formula; functional; remark; segregation energy from the same defect in bulk TaN (negative if bound) [eV]
diffusion of the pair of substitutional Cl and a vacancy on N sites along the (11-21) twin boundary in WC-type TaN; GGA-PBEsol; "not checked against measurements; not relaxed in its magnetic state"; -4.02